{"compound": "A15 V3Ga", "space_group": "Pm-3n", "system": "+3.6% shear strain between [110] and [001]", "method": "r²SCAN", "nearest-neighbor distance averaged over all atoms [angstrom]": 2.446, "minimum first-shell coordination distance d_min of V [angstrom]": 2.374, "longest V–neighbour distance in the first coordination sphere [angstrom]": 3.017}